| crystal | space group | case | theory | remark | max. atomic spin moment ms [μ_B] |
|---|---|---|---|---|---|
| monoclinic Fe₄ZnGa | C2/m, no. 12 | (110) slab, 14.0 Å thin film | HISS | doubtful: the result may have an error that comes from the set-up or the analysis | 3.046 |
| orthorhombic UPb₂ | Cmmm, no. 65 | (100) slab, 9.0 Å thin film | DFT-PBEsol | doubtful: the result may have an error that comes from the set-up or the analysis | 1.005 |